Calculated properties

We ran PBEsol on a neutral Zr-on-In antisite in InPdTiZr [P4mm] (supercell of 32 atoms) and found that its D(E) averaged from about 0.4 eV below to about 0.4 eV above E_F is 1.050 states/eV per atom.
When MoTa4Si3C8 [P3m1] is calculated with r²SCAN+SOC, the D(E) averaged from about 0.4 eV below to about 0.4 eV above E_F is 0.400 states/eV per atom.
When the (001) surface of PtCu [I41/amd] (15.2 Å film) is calculated with PBEsol, the E_surf is 2.12 J/m².
We ran HISS on Ta2Ru2GaAl [Amm2] and found that its calculated VBM–CBM gap is 0.00 eV.